First-principles data

| Crystal | Space group | System | Functional | Result | lab value |
|---|---|---|---|---|---|
| Mo1 Se4 Sn3 Te4 | P3m1, trigonal | - | rev-vdW-DF2 | formation enthalpy -0.10 eV/atom | - |
| SnGeSeTe | Pmn21 | +0.75% uniaxial strain along [100] | GW (G₀W₀@PBE) | calculated minimum direct band gap 0.725 eV | - |
| Se2 Si1 | I4̄2d, tetragonal | - | GGA-PBE | density 3.744 g cm⁻³; average nearest-neighbor distance ⟨d_NN⟩ 2.312 Å; a-axis length 5.986 Å; unit cell dimension c 9.210 Å; average Si-site bond length (4 nearest neighbors) 2.312 Å | Se2 Si1 (Ibam): density = 3.65 g/cm³ |
| Ge3 Si7 Sn2 | P3m1, trigonal | - | r²SCAN | formation enthalpy 0.11 eV/atom | - |
| Al1 In1 N2 | R3̄m, rhombohedral | - | PET-MAD-S 1.6 (machine-learned potential) | formation enthalpy -0.56 eV/atom | - |
| As1 Br9 Cs3 Sb1 | P3m1, trigonal | - | GGA-PBE | hole eff. mass (directional harmonic avg.) 1.373 mₑ | - |
| O8 Si2 Sn1 Zr1 | Pm, monoclinic | - | MACE-MPA-0 (machine-learned potential) | formation enthalpy -2.56 eV/atom | - |
| tetragonal LiYO2 | I41/amd | - | DFT-LDA | m_e* 0.48 mₑ | - |
| TaTi3Si4 | Pmmm | -0.8% uniaxial strain along [100] | SCAN | calculated band-gap energy 0.00 eV | - |
| α-MoB2 | P6/mmm | +0.75% shear strain between [0001] and [11-20] | GGA-PBEsol | DOS within ~0.2 eV of E_F 0.484 states/eV per atom; ⟨v_F⟩ 6.523 10⁵ m/s; strain energy per atom 0.238 meV per atom; σ_shear 1.195 GPa | - |
| HfZrO4 | P-4m2 | - | rev-vdW-DF2 | atomic volume 11.2 Å^3/atom | - |
| Li1 Rb2 Te3 | Cmcm, orthorhombic | - | PET-OMat-S (machine-learned potential) | VRH shear modulus G 8.04 GPa; aggregate Young's modulus Y (VRH) 20.12 GPa | - |